Calculated properties

| Formula | System | Method | Remark | Result |
|---|---|---|---|---|
| AbA–BcB stacking of bilayer MoSSe with its S-Mo-Se sheets in S-to-S contact | bottom-up stacking notation, uppercase anions, clamped-ion calculation in an external out-of-plane field D/ε0 (up is positive) | DFT (LDA) | not checked against measurements | theoretical E$_{CBM}$ − E$_{VBM}$ at -2 V/nm 0.781 eV; theoretical E$_{CBM}$ − E$_{VBM}$ at -1 V/nm 0.782 eV; theoretical E$_{CBM}$ − E$_{VBM}$ at -0.4 V/nm 0.777 eV; theoretical E$_{CBM}$ − E$_{VBM}$ at 0 V/nm 0.772 eV; theoretical E$_{CBM}$ − E$_{VBM}$ at 0.4 V/nm 0.765 eV; theoretical E$_{CBM}$ − E$_{VBM}$ at 1 V/nm 0.751 eV |
| a 3-layer stack of WSe2 in AbA BcB CaC stacking | sites lettered from the bottom, anions in capitals, in an applied vertical field D/ε0, positive upward, atoms held fixed | DFT (LDA) | not checked against measurements | theoretical E$_{CBM}$ − E$_{VBM}$ at -2 V/nm 1.090 eV; theoretical E$_{CBM}$ − E$_{VBM}$ at -1 V/nm 1.109 eV; theoretical E$_{CBM}$ − E$_{VBM}$ at -0.4 V/nm 1.105 eV; theoretical E$_{CBM}$ − E$_{VBM}$ at 0 V/nm 1.095 eV; theoretical E$_{CBM}$ − E$_{VBM}$ at 0.4 V/nm 1.081 eV; theoretical E$_{CBM}$ − E$_{VBM}$ at 1 V/nm 1.050 eV |
| an antiparallel bilayer of HfSe2 in AbC AcB stacking | sites lettered from the bottom, anions in capitals, in an applied vertical field D/ε0, positive upward, atoms held fixed | r2SCAN+rVV10 | not checked against measurements | theoretical E$_{CBM}$ − E$_{VBM}$ at -2 V/nm 0.641 eV; theoretical E$_{CBM}$ − E$_{VBM}$ at -1 V/nm 0.758 eV; theoretical E$_{CBM}$ − E$_{VBM}$ at -0.4 V/nm 0.825 eV; theoretical E$_{CBM}$ − E$_{VBM}$ at 0 V/nm 0.866 eV; theoretical E$_{CBM}$ − E$_{VBM}$ at 0.4 V/nm 0.894 eV; theoretical E$_{CBM}$ − E$_{VBM}$ at 1 V/nm 0.855 eV |
| a bilayer of α-In2Se3-type In2S3 (fourfold side up) on α-In2Se3-type In2S3 (fourfold side down) in AbBcA BaCcB stacking | sites lettered from the bottom, anions in capitals, in an applied vertical field D/ε0, positive upward, atoms held fixed | HSE06 on r2SCAN+rVV10 geometries | not checked against measurements | theoretical E$_{CBM}$ − E$_{VBM}$ at -2 V/nm 1.745 eV; theoretical E$_{CBM}$ − E$_{VBM}$ at 0 V/nm 1.932 eV; theoretical E$_{CBM}$ − E$_{VBM}$ at 2 V/nm 1.724 eV |
| AbA BcB-stacked parallel heterobilayer of WS$_{2}$ atop MoS$_{2}$ | stacking labeled bottom to top, anions in uppercase, strained to a common lattice constant, applied out-of-plane field D/ε0, positive upward, fixed atomic positions | r2SCAN+rVV10 | not checked against measurements | theoretical E$_{CBM}$ − E$_{VBM}$ at -2 V/nm 1.333 eV; theoretical E$_{CBM}$ − E$_{VBM}$ at -1 V/nm 1.272 eV; theoretical E$_{CBM}$ − E$_{VBM}$ at -0.4 V/nm 1.231 eV; theoretical E$_{CBM}$ − E$_{VBM}$ at 0 V/nm 1.203 eV; theoretical E$_{CBM}$ − E$_{VBM}$ at 0.4 V/nm 1.173 eV; theoretical E$_{CBM}$ − E$_{VBM}$ at 1 V/nm 1.127 eV |